Calculated properties

InZnAsS (R3m, no. 160)
functional: G0W0@HSE06
minimum direct energy gap E_g from HSE06-based G₀W₀: 1.35 eV
E_g^dir − E_g (HSE06+G0W0): 0.00 eV

ordered Mg0.2Zn0.8S (I-4, no. 82)
functional: G0W0@HSE06
minimum direct energy gap E_g from HSE06-based G₀W₀: 4.31 eV
E_g^dir − E_g (HSE06+G0W0): 0.00 eV

GaV3O9 (gallium vanadium oxide) (C2/c, no. 15)
functional: G0W0@HSE06
minimum direct energy gap E_g from HSE06-based G₀W₀: 4.92 eV
E_g^dir − E_g (HSE06+G0W0): 0.02 eV

Rb2AgVS4 (rubidium silver vanadium sulfide) (Fddd, no. 70)
functional: G0W0@HSE06
minimum direct energy gap E_g from HSE06-based G₀W₀: 3.07 eV
E_g^dir − E_g (HSE06+G0W0): 0.14 eV